First-principles data

Task: estimate the r2SCAN result for neutral nickel on the manganese site in B2 NiMn [Pm-3m] (supercell size: 32 atoms, chemical potential limit: Ni-rich) (remark: doubtful: it includes the strain energy of another functional's geometry).
Answer: formation energy 0.21 eV

Q: What does PET-MAD-S 1.6 (machine-learned potential) give for a neutral arsenic-site vacancy in hexagonal Zr5Bi3As [P63/mcm] (36-atom simulation cell, with respect to the elemental phases)?
A: The formation energy is 1.58 eV.